Crystal  Case  Theory  no. of unpaired electrons for defect charge +4  no. of unpaired electrons for defect charge +3  no. of unpaired electrons for defect charge +2  no. of unpaired electrons for defect charge +1  no. of unpaired electrons for defect charge 0  no. of unpaired electrons for defect charge -1
B-Ta2O5  Ir-for-Ta substitution  r2SCAN with HSE06 band edges  0.00  1  2  3  2  1